Simulation summary

[transition-state theory with Eckart tunneling on PBE0-D3(BJ)//ωB97X-D3(BJ)] gas-phase reaction SiBrI3 + HI → SiI4 + HBr (remark: the same calculation in ωB97M-V missed its lab check on rates): log10 of the bimolecular rate constant in cm³/(molecule·s) at 100 °C (high-pressure limit) = -34.8, log10 of the bimolecular rate constant in cm³/(molecule·s) at 200 °C (high-pressure limit) = -30.2, log10 of the bimolecular rate constant in cm³/(molecule·s) at 300 °C (high-pressure limit) = -27.2, log10 of the bimolecular rate constant in cm³/(molecule·s) at 400 °C (high-pressure limit) = -25.1
[transition-state theory with Eckart tunneling on PW6B95-D3(BJ)//ωB97X-D3(BJ)] gas-phase oxygen atom transfer reaction CoCl2 + N2O → CoOCl2 + N2 (remark: the same calculation in ωB97M-V missed its lab check on rates; a far lower saddle may exist): log10 of the bimolecular rate constant in cm³/(molecule·s) at 100 °C (high-pressure limit) = -32.5, log10 of the bimolecular rate constant in cm³/(molecule·s) at 200 °C (high-pressure limit) = -28.0, log10 of the bimolecular rate constant in cm³/(molecule·s) at 300 °C (high-pressure limit) = -25.1, log10 of the bimolecular rate constant in cm³/(molecule·s) at 400 °C (high-pressure limit) = -23.0
[transition-state theory with Eckart tunneling on r2SCAN-D4//ωB97X-D3(BJ)] exchange reaction InF3(g) + SiH2Cl2(g) → InHF2(g) + SiHCl2F(g) (remark: not checked against measurements; overstated, as the saddle lies below the reactants): log10 of the bimolecular rate constant in cm³/(molecule·s) at 100 °C (high-pressure limit) = -12.5, log10 of the bimolecular rate constant in cm³/(molecule·s) at 200 °C (high-pressure limit) = -12.9, log10 of the bimolecular rate constant in cm³/(molecule·s) at 300 °C (high-pressure limit) = -13.2, log10 of the bimolecular rate constant in cm³/(molecule·s) at 400 °C (high-pressure limit) = -13.4
[transition-state theory with Eckart tunneling on PBE0-D3(BJ)//ωB97X-D3(BJ)] gas-phase ligand transfer SiF4 + Si(CH3)3N(CH3)2 → SiF3N(CH3)2 + SiF(CH3)3 (remark: not checked against measurements): log10 of the bimolecular rate constant in cm³/(molecule·s) at 100 °C (high-pressure limit) = -25.6, log10 of the bimolecular rate constant in cm³/(molecule·s) at 200 °C (high-pressure limit) = -23.6, log10 of the bimolecular rate constant in cm³/(molecule·s) at 300 °C (high-pressure limit) = -22.2, log10 of the bimolecular rate constant in cm³/(molecule·s) at 400 °C (high-pressure limit) = -21.3
[transition-state theory with Eckart tunneling on r2SCAN-D4//ωB97X-D3(BJ)] gas-phase reaction MoOCl2I2 + HI → MoOClI3 + HCl (remark: the same calculation in ωB97M-V missed its lab check on rates): log10 of the bimolecular rate constant in cm³/(molecule·s) at 100 °C (high-pressure limit) = -19.1, log10 of the bimolecular rate constant in cm³/(molecule·s) at 200 °C (high-pressure limit) = -18.1, log10 of the bimolecular rate constant in cm³/(molecule·s) at 300 °C (high-pressure limit) = -17.3, log10 of the bimolecular rate constant in cm³/(molecule·s) at 400 °C (high-pressure limit) = -16.8
[transition-state theory with Eckart tunneling on PW6B95-D3(BJ)//ωB97X-D3(BJ)] exchange reaction SnH2Cl2(g) + SiH4(g) → SnH3Cl(g) + SiH3Cl(g) (remark: not checked against measurements): log10 of the bimolecular rate constant in cm³/(molecule·s) at 100 °C (high-pressure limit) = -31.1, log10 of the bimolecular rate constant in cm³/(molecule·s) at 200 °C (high-pressure limit) = -27.2, log10 of the bimolecular rate constant in cm³/(molecule·s) at 300 °C (high-pressure limit) = -24.7, log10 of the bimolecular rate constant in cm³/(molecule·s) at 400 °C (high-pressure limit) = -22.9
[transition-state theory with Eckart tunneling on r2SCAN-D4//ωB97X-D3(BJ)] bimolecular oxidative-addition reaction between RuCl4(g) and N2H4(g) producing Ru(NH2)2Cl4(g) (remark: the same calculation in ωB97M-V missed its lab check on rates; a ground state's spin is unsure; spin-contaminated; needs a change of spin, so may be far slower; may be far slower at low pressure; the pair may be trapped as a complex): log10 k (k in cm³ molecule⁻¹ s⁻¹, 100 °C, triplet path, high-pressure limit) = -11.2, log10 k (k in cm³ molecule⁻¹ s⁻¹, 200 °C, triplet path, high-pressure limit) = -11.7, log10 k (k in cm³ molecule⁻¹ s⁻¹, 300 °C, triplet path, high-pressure limit) = -11.9, log10 k (k in cm³ molecule⁻¹ s⁻¹, 400 °C, triplet path, high-pressure limit) = -12.0
[transition-state theory with Eckart tunneling on ωB97M-V//ωB97X-D3(BJ)] gas-phase protolysis TaH2Cp2Cl + HCl → TaHCp2Cl2 + H2 (remark: this method missed its lab check on rates): log10 of the bimolecular rate constant in cm³/(molecule·s) at 100 °C (high-pressure limit) = -23.1, log10 of the bimolecular rate constant in cm³/(molecule·s) at 200 °C (high-pressure limit) = -21.0, log10 of the bimolecular rate constant in cm³/(molecule·s) at 300 °C (high-pressure limit) = -19.7, log10 of the bimolecular rate constant in cm³/(molecule·s) at 400 °C (high-pressure limit) = -18.7
[transition-state theory with Eckart tunneling on PW6B95-D3(BJ)//ωB97X-D3(BJ)] gas-phase reaction MoCl2I3 + HI → MoClI4 + HCl (remark: the same calculation in ωB97M-V missed its lab check on rates): log10 of the bimolecular rate constant in cm³/(molecule·s) at 100 °C (high-pressure limit) = -17.4, log10 of the bimolecular rate constant in cm³/(molecule·s) at 200 °C (high-pressure limit) = -16.8, log10 of the bimolecular rate constant in cm³/(molecule·s) at 300 °C (high-pressure limit) = -16.3, log10 of the bimolecular rate constant in cm³/(molecule·s) at 400 °C (high-pressure limit) = -16.0
[transition-state theory with Eckart tunneling on PBE0-D3(BJ)//ωB97X-D3(BJ)] the gas-phase abstraction Rh(Me-amd)(CO)2 + NH2 → Rh(CH3NC(CH2)NCH3)(CO)2 + NH3, Me-amd: N,N'-dimethylacetamidinate (remark: not checked against measurements): log10 of the bimolecular rate constant in cm³/(molecule·s) at 100 °C (high-pressure limit) = -15.1, log10 of the bimolecular rate constant in cm³/(molecule·s) at 200 °C (high-pressure limit) = -14.8, log10 of the bimolecular rate constant in cm³/(molecule·s) at 300 °C (high-pressure limit) = -14.5, log10 of the bimolecular rate constant in cm³/(molecule·s) at 400 °C (high-pressure limit) = -14.3
[transition-state theory with Eckart tunneling on CCSD(T)//ωB97X-D3(BJ)] the gas-phase oxidative addition PtCl2(CO)2 + PH3 → PtH(PH2)Cl2(CO)2 (remark: the same calculation in ωB97M-V missed its lab check on rates; may be far slower at low pressure; its basis overbinds saddles with such heavy atoms, so the barrier is probably too low): log10 of the bimolecular rate constant in cm³/(molecule·s) at 100 °C (high-pressure limit) = -32.9, log10 of the bimolecular rate constant in cm³/(molecule·s) at 200 °C (high-pressure limit) = -28.7, log10 of the bimolecular rate constant in cm³/(molecule·s) at 300 °C (high-pressure limit) = -26.0, log10 of the bimolecular rate constant in cm³/(molecule·s) at 400 °C (high-pressure limit) = -24.0
[transition-state theory with Eckart tunneling on PBE0-D3(BJ)//ωB97X-D3(BJ)] gas-phase insertion reaction of SiHCl with SiH2I2 giving SiH2ClSiHI2 (remark: the same calculation in ωB97M-V missed its lab check on rates; may be far slower at low pressure): log10 of the bimolecular rate constant in cm³/(molecule·s) at 100 °C (high-pressure limit) = -10.8, log10 of the bimolecular rate constant in cm³/(molecule·s) at 200 °C (high-pressure limit) = -11.6, log10 of the bimolecular rate constant in cm³/(molecule·s) at 300 °C (high-pressure limit) = -12.1, log10 of the bimolecular rate constant in cm³/(molecule·s) at 400 °C (high-pressure limit) = -12.4
[transition-state theory with Eckart tunneling on PBE0-D3(BJ)//ωB97X-D3(BJ)] the gas-phase ligand exchange Sn(CH3)4 + BH3 → SnH(CH3)3 + BH2CH3 (remark: not checked against measurements): log10 of the bimolecular rate constant in cm³/(molecule·s) at 100 °C (high-pressure limit) = -14.0, log10 of the bimolecular rate constant in cm³/(molecule·s) at 200 °C (high-pressure limit) = -13.7, log10 of the bimolecular rate constant in cm³/(molecule·s) at 300 °C (high-pressure limit) = -13.4, log10 of the bimolecular rate constant in cm³/(molecule·s) at 400 °C (high-pressure limit) = -13.3
[transition-state theory with Eckart tunneling on PBE0-D3(BJ)//ωB97X-D3(BJ)] the gas-phase protolysis Sc(Me-amd)Cp2 + HCOOH → Sc(Me-amd)(HCOO)Cp + CpH, Me-amd: N,N'-dimethylacetamidinate (remark: the same calculation in ωB97M-V missed its lab check on rates): log10 of the bimolecular rate constant in cm³/(molecule·s) at 100 °C (high-pressure limit) = -16.8, log10 of the bimolecular rate constant in cm³/(molecule·s) at 200 °C (high-pressure limit) = -16.5, log10 of the bimolecular rate constant in cm³/(molecule·s) at 300 °C (high-pressure limit) = -16.2, log10 of the bimolecular rate constant in cm³/(molecule·s) at 400 °C (high-pressure limit) = -16.0
[transition-state theory with Eckart tunneling on PW6B95-D3(BJ)//ωB97X-D3(BJ)] gas-phase reaction MoO2(CH3O)Cl + CH3OH → MoO2(CH3O)2 + HCl (remark: the same calculation in ωB97M-V missed its lab check on rates): log10 of the bimolecular rate constant in cm³/(molecule·s) at 100 °C (high-pressure limit) = -19.2, log10 of the bimolecular rate constant in cm³/(molecule·s) at 200 °C (high-pressure limit) = -18.3, log10 of the bimolecular rate constant in cm³/(molecule·s) at 300 °C (high-pressure limit) = -17.6, log10 of the bimolecular rate constant in cm³/(molecule·s) at 400 °C (high-pressure limit) = -17.1
[transition-state theory with Eckart tunneling on PW6B95-D3(BJ)//ωB97X-D3(BJ)] exchange reaction MoO2Cl2(g) + GeH4(g) → MoH(O)2Cl(g) + GeH3Cl(g) (remark: not checked against measurements): log10 of the bimolecular rate constant in cm³/(molecule·s) at 100 °C (high-pressure limit) = -29.9, log10 of the bimolecular rate constant in cm³/(molecule·s) at 200 °C (high-pressure limit) = -26.4, log10 of the bimolecular rate constant in cm³/(molecule·s) at 300 °C (high-pressure limit) = -24.1, log10 of the bimolecular rate constant in cm³/(molecule·s) at 400 °C (high-pressure limit) = -22.4
[transition-state theory with Eckart tunneling on PBE0-D3(BJ)//ωB97X-D3(BJ)] gas-phase protolysis SiH(N(CH3)2)3 + CH3SH → Si(N(CH3)2)3(SCH3) + H2 (remark: the same calculation in ωB97M-V missed its lab check on rates): log10 of the bimolecular rate constant in cm³/(molecule·s) at 100 °C (high-pressure limit) = -37.4, log10 of the bimolecular rate constant in cm³/(molecule·s) at 200 °C (high-pressure limit) = -32.7, log10 of the bimolecular rate constant in cm³/(molecule·s) at 300 °C (high-pressure limit) = -29.6, log10 of the bimolecular rate constant in cm³/(molecule·s) at 400 °C (high-pressure limit) = -27.4
[transition-state theory with Eckart tunneling on PW6B95-D3(BJ)//ωB97X-D3(BJ)] gas-phase reaction BCl2OCH3 + CH3OH → BCl(OCH3)2 + HCl (remark: the same calculation in ωB97M-V missed its lab check on rates): log10 of the bimolecular rate constant in cm³/(molecule·s) at 100 °C (high-pressure limit) = -18.7, log10 of the bimolecular rate constant in cm³/(molecule·s) at 200 °C (high-pressure limit) = -17.8, log10 of the bimolecular rate constant in cm³/(molecule·s) at 300 °C (high-pressure limit) = -17.3, log10 of the bimolecular rate constant in cm³/(molecule·s) at 400 °C (high-pressure limit) = -16.8
[transition-state theory with Eckart tunneling on CCSD(T)//ωB97X-D3(BJ)] gas-phase reaction SiHCl2CH3 + HCl → SiHCl3 + CH4 (remark: the same calculation in ωB97M-V missed its lab check on rates): log10 of the bimolecular rate constant in cm³/(molecule·s) at 100 °C (high-pressure limit) = -41.2, log10 of the bimolecular rate constant in cm³/(molecule·s) at 200 °C (high-pressure limit) = -35.4, log10 of the bimolecular rate constant in cm³/(molecule·s) at 300 °C (high-pressure limit) = -31.5, log10 of the bimolecular rate constant in cm³/(molecule·s) at 400 °C (high-pressure limit) = -28.7
[transition-state theory with Eckart tunneling on PW6B95-D3(BJ)//ωB97X-D3(BJ)] the gas-phase ligand exchange PtH(CH3)(cod) + SiH4 → PtH2(cod) + SiH3CH3, cod: 1,5-cyclooctadiene (remark: not checked against measurements): log10 of the bimolecular rate constant in cm³/(molecule·s) at 100 °C (high-pressure limit) = -27.0, log10 of the bimolecular rate constant in cm³/(molecule·s) at 200 °C (high-pressure limit) = -24.4, log10 of the bimolecular rate constant in cm³/(molecule·s) at 300 °C (high-pressure limit) = -22.6, log10 of the bimolecular rate constant in cm³/(molecule·s) at 400 °C (high-pressure limit) = -21.3
[transition-state theory with Eckart tunneling on r2SCAN-D4//ωB97X-D3(BJ)] gas-phase protolysis Pt(CH3O)(CH3)(cod) + CH3OH → Pt(CH3O)2(cod) + CH4, cod: 1,5-cyclooctadiene (remark: the same calculation in ωB97M-V missed its lab check on rates): log10 of the bimolecular rate constant in cm³/(molecule·s) at 100 °C (high-pressure limit) = -34.3, log10 of the bimolecular rate constant in cm³/(molecule·s) at 200 °C (high-pressure limit) = -30.4, log10 of the bimolecular rate constant in cm³/(molecule·s) at 300 °C (high-pressure limit) = -27.8, log10 of the bimolecular rate constant in cm³/(molecule·s) at 400 °C (high-pressure limit) = -25.9
[transition-state theory with Eckart tunneling on PBE0-D3(BJ)//ωB97X-D3(BJ)] gas-phase reaction TaClF4 + HCl → TaCl2F3 + HF (remark: the same calculation in ωB97M-V missed its lab check on rates): log10 of the bimolecular rate constant in cm³/(molecule·s) at 100 °C (high-pressure limit) = -16.1, log10 of the bimolecular rate constant in cm³/(molecule·s) at 200 °C (high-pressure limit) = -15.5, log10 of the bimolecular rate constant in cm³/(molecule·s) at 300 °C (high-pressure limit) = -15.1, log10 of the bimolecular rate constant in cm³/(molecule·s) at 400 °C (high-pressure limit) = -14.8
[transition-state theory with Eckart tunneling on r2SCAN-D4//ωB97X-D3(BJ)] the gas-phase protolysis In(CH3)3 + HN(CH3)2 → In(N(CH3)2)(CH3)2 + CH4 (remark: the same calculation in ωB97M-V missed its lab check on rates): log10 of the bimolecular rate constant in cm³/(molecule·s) at 100 °C (high-pressure limit) = -20.5, log10 of the bimolecular rate constant in cm³/(molecule·s) at 200 °C (high-pressure limit) = -19.5, log10 of the bimolecular rate constant in cm³/(molecule·s) at 300 °C (high-pressure limit) = -18.7, log10 of the bimolecular rate constant in cm³/(molecule·s) at 400 °C (high-pressure limit) = -18.1
[transition-state theory with Eckart tunneling on ωB97M-V//ωB97X-D3(BJ)] gas-phase silylation TaH3Cp2 + Si2H6 → TaH2(SiH3)Cp2 + SiH4 (remark: not checked against measurements): log10 of the bimolecular rate constant in cm³/(molecule·s) at 100 °C (high-pressure limit) = -40.9, log10 of the bimolecular rate constant in cm³/(molecule·s) at 200 °C (high-pressure limit) = -35.4, log10 of the bimolecular rate constant in cm³/(molecule·s) at 300 °C (high-pressure limit) = -31.8, log10 of the bimolecular rate constant in cm³/(molecule·s) at 400 °C (high-pressure limit) = -29.2